First-principles data

gas-phase reaction TeH(SiMe3) → TeH + SiMe3 by CCSD(T)//PBE0-D3(BJ) (remark: spin-orbit coupling is treated only roughly) -> BDE_298 285.5 kJ mol⁻¹
GaN in the flat-layer P6_3/mmc-type hexagonal structure (planarity imposed), 33.3% of cation sites occupied by Y, Ga₃₂Y₁₆N₄₈ SQS supercell, one configuration, coherent with wurtzite (0001) at +3% biaxial strain by HSE06 on r2SCAN+rVV10 geometries (remark: not checked against measurements) -> energy relative to the wz film 226.6 meV per formula unit
c-Si, substitutional C impurity next to a single vacancy, global-minimum configuration found for each charge state by DFT-HSE06 (remark: it may have changed its form) -> ΔE_form (-1% strain, uniaxial stress ∥ [110], q = +1, E_F at VBM, most stable orientation) -161 meV
NiAl (space group Pm3̄m), Ti diffusion via vacancies, Ni-substitutional, in a pair with V_Ni, rich limits at Δμ_i = 0 or zero vacancy formation energy, whichever is reached first, without other compounds by optB86b-vdW on r2SCAN geometries (remark: the same calculation in r2SCAN missed its lab check; an upper bound; diffusion in real samples may be far faster) -> diffusion activation energy at the equilibrium vacancy concentration under Ni-rich conditions 3.45 eV, diffusion activation energy at the equilibrium vacancy concentration under Al-rich conditions 2.38 eV
gaseous W(PF3)2, name: bis(trifluorophosphine)tungsten by ωB97M-V//ωB97X-D3(BJ) (remark: not checked against measurements) -> vertical ionization energy 7.63 eV, adiabatic electron affinity 1.97 eV, vertical electron detachment energy of the anion 2.28 eV
amorphous InGaZnO4 of low density (5.24 g/cm³), Zn atom (bonded to 5 O; 2.59 Å from the defect) at interstitial H (charge -1; as a hydroxyl; nearest metals Zn at 2.3 Å, Zn at 2.6 Å, In at 2.9 Å, In at 3.0 Å and In at 3.3 Å) by LAK on r2SCAN geometries (remark: such values missed their lab check; a learned potential made the glass; metals trap two of the electrons, and in HSE06 such forms are almost never as stable as charge +1) -> ⁶⁷Zn quadrupole coupling constant (C_Q) -14.6 MHz
amorphous In-Ga-Zn oxide (In:Ga:Zn = 5:1:6), Ga atom (bonded to 5 O at 1.84 to 2.12 Å), defect-free, quenched sample 1 by r2SCAN with semicore states (remark: such values missed their lab check; a learned potential made the glass) -> ⁷¹Ga quadrupole coupling constant (C_Q) -24.1 MHz
H₃PO₄-promoted Si–N hydrolysis of the silicon nitride model cluster SiF₃-NHSiH₃ in water, microsolvated by 3 extra waters, 1 mol/L etchant, associative route by LC-ωPBE-D3(BJ)/SMD//B3LYP-D4 (remark: this method missed its lab check) -> G_rel of the 4th intermediate (adduct, 25 °C, separated reactants as reference) -39.8 kJ mol⁻¹, Gibbs free energy of the fifth transition state (Si–O bond cleavage) relative to the separated reactants at 25 °C 4.1 kJ mol⁻¹, ΔG for forming the fifth intermediate, an adduct, from the separate reactants at 25 °C -12.8 kJ mol⁻¹, relative free energy of the product complex (PC) at 25 °C, with the sum of the isolated reactants set to zero -18.9 kJ mol⁻¹
gas-phase reaction YCp2(NEt2) → YCp2 + NEt2 by CCSD(T)//PBE0-D3(BJ) (remark: not checked against measurements; the program warned about an electronic state) -> BDE_298 355.9 kJ mol⁻¹
reaction Ru(CH3C(CH)CHC(CH2)CH3)(EtCp)* → Ru(EtCp)* + CH3C(CH)CHC(CH2)CH3* on Ru(0001) by harmonic transition-state theory on rev-vdW-DF2 (remark: this method missed its lab check on barriers; the barrier may be far too high, as the path may not begin at the reactant's lowest pose) -> log10 of the forward rate constant in s⁻¹ at 200 °C 9.3, log10 of the forward rate constant in s⁻¹ at 300 °C 9.9, log10 of the forward rate constant in s⁻¹ at 400 °C 10.4, log10 of the backward rate constant in site⁻¹ s⁻¹ at 300 °C and unit coverages 6.8
NbCl₂ + Cl⁺ + 2e⁻ channel in the electron ionization of gas-phase NbCl₃ by r2SCAN-D4//ωB97X-D3(BJ) (remark: not checked against measurements) -> thermochemical onset at 0 K 17.42 eV
peroxy linkage formed by self-trapped holes (charge state +2) in an amorphous oxide of In and Zn in the atomic ratio 1:5, on atoms within a few Å of an O site at the top of the valence band, originally bonded to Zn at 1.93 Å, Zn at 1.94 Å, Zn at 1.97 Å, Zn at 2.49 Å, Fermi level at the conduction band minimum, against the perfect film by HISS (remark: a learned potential made the glass; not checked against measurements, and a related check on crystals missed; one site in one model) -> ΔE_f (charge +2) 3.27 eV